Formula & Symmetry & Functional & D(E) averaged from about 0.4 eV below to about 0.4 eV above EF [states/eV per atom] \\
\hline
Pt3Ag2Cu2 & P-1 & HSE06 & 0.404 \\